First-principles data

When ZrTi3O8 (P1, no. 1) is calculated with PBE, the lattice constant a is 4.933 Å, the lattice constant b is 4.952 Å, the lattice constant c is 5.298 Å, the density is 4.702 g/cm³ and the mean distance to the nearest neighbour is 1.907 Å.
We ran PBE on CrMn3O8 (C2/m, no. 12) and found that its lattice constant a is 8.873 Å, its lattice constant b is 5.768 Å, its lattice constant c is 4.431 Å, its density is 5.049 g/cm³, its mean distance to the nearest neighbour is 1.892 Å and its β of the conventional cell is 90.02 °.